r²SCAN predicts that BaLa2ZnO5 (I4/mcm) has a depth of the self-trapped hole's level of 1.22 eV, a hole self-trapping energy of 0.33 eV and a depth of the level of a hole self-trapped on O of 1.22 eV.

r²SCAN+rVV10 predicts that Ba₄NaSb₃O₁₂ (Im3̄m, #229) has a depth of the self-trapped hole's level of 1.46 eV and a hole self-trapping energy of 0.441 eV.

r²SCAN+rVV10 gives BaNpO₄(OH)·H₂O (P1̄, #2) a depth of the self-trapped hole's level of 1.27 eV and a hole self-trapping energy of 0.539 eV.

r²SCAN gives LiNbO3-type lithium tantalate a depth of the self-trapped hole's level of 2.21 eV and a hole self-trapping energy of 0.79 eV.

r²SCAN predicts that O3-ScNaO₂ has a depth of the self-trapped hole's level of 1.36 eV and a hole self-trapping energy of 0.361 eV.

r²SCAN gives Mg₄Sb₂O₉ (P3̄c1, #165) a depth of the self-trapped hole's level of 1.95 eV, a hole self-trapping energy of 0.73 eV and a depth of the level of a hole self-trapped on O of 1.95 eV.

r²SCAN gives olivine-type MgLiAsO₄ a depth of the self-trapped hole's level of 2.07 eV and a hole self-trapping energy of 0.763 eV.

r²SCAN gives Ag₂BaO₂ (I4₁/amd, #141) a depth of the self-trapped hole's level of 0.55 eV and a hole self-trapping energy of 0.098 eV.

r²SCAN predicts that stenonite (Sr₂AlCO₃F₅) has a depth of the self-trapped hole's level of 2.83 eV and a hole self-trapping energy of 1.223 eV.

r²SCAN predicts that In₂Sc₄O₉ (P3̄c1, #165) has a depth of the self-trapped hole's level of 1.37 eV, a hole self-trapping energy of 0.41 eV and a depth of the level of a hole self-trapped on O of 1.37 eV.

r²SCAN predicts that magnesium orthotellurate (Mg₃TeO₆) (R3̄, #148) has a depth of the self-trapped hole's level of 2.13 eV and a hole self-trapping energy of 0.795 eV.

r²SCAN+rVV10 predicts that strontium pyrotantalate (Sr₂Ta₂O₇) (Cmcm, #63) has a depth of the self-trapped hole's level of 2.30 eV, a hole self-trapping energy of 0.70 eV and a depth of the level of a hole self-trapped on O of 2.30 eV.

r²SCAN predicts that strontium tetraborate (SrB₄O₇) (Pmn2₁, #31) has a depth of the self-trapped hole's level of 2.50 eV and a hole self-trapping energy of 1.02 eV.

r²SCAN gives scheelite strontium tungstate a depth of the self-trapped hole's level of 1.78 eV and a hole self-trapping energy of 0.541 eV.

r²SCAN gives ScNaP₂S₆ (Fdd2, #43) a depth of the self-trapped hole's level of 0.67 eV and a hole self-trapping energy of 0.23 eV.

r²SCAN+rVV10 predicts that TiMg₆O₈ (Fm3̄m, #225) has a depth of the self-trapped hole's level of 1.87 eV and a hole self-trapping energy of 0.55 eV.